Q: What does DFT (r2SCAN) give for trigonal Pb2SnSeTe2 (P3m1) (remark: doubtful)?
A: The conduction-band effective mass is 0.14 m0.

Q: What does DFT (PBEsol) give for Li substituting for Nb in A15 Nb3Sn (Pm-3n) (1 in 24)?
A: The density of states N(E) averaged over approximately E_F ± 0.4 eV is 0.992 states/eV per atom.

Task: estimate the DFT (PBEsol) result for the (010) surface of NiIn2 (Fddd) (7.0 Å film).
Answer: E_vac − E_F 4.25 eV

Q: What does MS1 give for the (11-20) surface of hexagonal LaRhP (P63/mmc) (film 4.1 angstroms in thickness)?
A: The E_vac − E_F is 3.37 eV.

Q: What does hybrid DFT (HSE06) give for rhombohedral BaPdGe2 (R-3m)?
A: The density of states N(E) averaged over approximately E_F ± 0.2 eV is 0.302 states/eV per atom and the mean magnitude of the group velocity on the Fermi surface is 6.507 10⁵ m/s.

Q: What does HSEsol give for the (100) surface of EuRh2Ge2 (I4/mmm) (8.2 Å film)?
A: The magnetic moment is 1.41 Bohr magnetons per atom.

Task: estimate the hybrid DFT (HSE06) result for AsNbO4 (P21).
Answer: lattice parameter a 5.781 Å, lattice parameter b 5.530 Å and lattice parameter c 7.013 Å

Task: estimate the DFT (r2SCAN) result for the (111) surface of cubic Ir3Rh (Pm-3m) (film 4.4 angstroms in thickness).
Answer: average nearest-neighbor distance 2.633 Å, film thickness (nucleus to nucleus) 2.274 Å and closest atom–atom distance 2.617 Å

Task: estimate the DFT (PBEsol) result for tetragonal tungsten trioxide (P4/nmm).
Answer: formation enthalpy -2.18 eV atom⁻¹
As measured, WO3 (P21/c) has a formation enthalpy of -201.45 kcal/mol (298 K, yellow form).

Task: estimate the WC result for a neutral vacant W site (next to 4 Ta and 4 W) in rhombohedral Ta2W3 (R-3m) (supercell of 35 atoms).
Answer: density of states N(E) averaged over approximately E_F ± 0.4 eV 0.577 states/eV per atom

Task: estimate the HSE06+D3(BJ) result for I substituting for Te (site 2 of 3) in monoclinic HfZrSeTe3 (Cm) (1/18 substitution) (remark: doubtful: it includes the strain energy of another functional's geometry).
Answer: substitution energy E_sub -0.41 eV

Task: estimate the DFT (PBEsol) result for MgGdAg (P-62m) (remark: not the ground state).
Answer: mean atomic volume 23.2 Å³ per atom

Q: What does DFT (r2SCAN) give for Co substituting for Ir (site 2 of 2) in tetragonal Zr4MoIr3 (I4/mmm) (1/12 substitution)?
A: The substitution energy E_sub is 1.08 eV.

Q: What does rev-vdW-DF2 give for monoclinic Bi2Sb4SeTe8 (Cm)?
A: The calculated direct band gap is 0.168 eV.

Q: What does PET-OMat-S (machine-learned potential) give for trigonal Co4Ni3Cu3 (P3m1)?
A: The formation enthalpy is 0.05 eV atom⁻¹.

Q: What does DFT (r2SCAN) give for Au substituting for Pt (site 4 of 5) in RuPt12Pd3 (P4/mmm) (1 in 24)?
A: The lattice parameter a is 3.923 Å, the lattice parameter c is 15.74 Å, the avg. dopant–NN distance (12 neighbors) is 2.788 Å and the volumetric strain based on volume per atom is 0.448 %.